First-principles data

[DD-PBE0 on HSE06 geometries] 4H-CSi, point defect Bᵢ, 4H polytype, charge +2, spin 1/2, about C3v symmetry, nucleus: C with 4 Si at 1.87 to 1.89 Å, 2.92 Å from the atom with the most spin, mean of 3 alike: A_iso(¹³C) = 5.21 MHz, dipolar ¹³C hyperfine coupling constant T (A∥ = a_iso + 2T) = 1.39 MHz, N↑ − N↓ in the atom's Voronoi cell = 0.013 electrons